DFT results

hybrid DFT (HSE06) gives Li2HgHF6 (C2/m) a computed energy gap of 0.00 eV.

DFT-LDA predicts that a (11-20)-oriented surface of AlP₃ (R-3m) (d_slab = 10.6 Å) (remark: doubtful: the gap is so narrow that the bands may be crossed or inverted) has a computed energy gap of 0.02 eV.

HSE03 gives a (110)-oriented surface of FeGa₂Y₈ (C2/m) (d_slab = 9.5 Å) a computed energy gap of 0.00 eV.

hybrid DFT (HSE06) predicts that a (10-10)-oriented surface of Bi₂Hg (P-3m1) (d_slab = 15.6 Å) has a computed energy gap of 0.00 eV.